First-principles data

Crystal; System; Functional; Remark; Cl 2p3/2 core ionization energy (relative to the vacuum level of the surface with no adsorbate, calibrated using one experimental peak) [eV]
hydroxylated α-Al2O3(0001), with 15.3 bridging OH per nm²; "Cl atom (in Cl3Ga; bonded to Ga; accepting an H bond from O; one of 6 alike) of reacted Ga2Cl6 (split into 2 × Cl3Ga (on O)), coverage 0.73 per nm²"; r2SCAN ΔSCF on r2SCAN+rVV10 geometries; "its lab check passed, but had no case like this; other products may be lower"; 203.23